First-principles data

r²SCAN+rVV10 gives ZnBeTe2 (P-4m2) (temperature: 300) a lattice thermal conductivity along c at 300 K by the Boltzmann equation in r2SCAN of 18.86 W/(m K).